First-principles data

When the (10-11) surface of Fr2BiF6 in P-3m1 (7.6 Å film) is calculated with r2SCAN-L, the calculated E_g is 0.0 eV.

When Po2SSeZn4 in I-42m, tetragonal is calculated with M05-2X, the calculated E_g is 3.4 eV.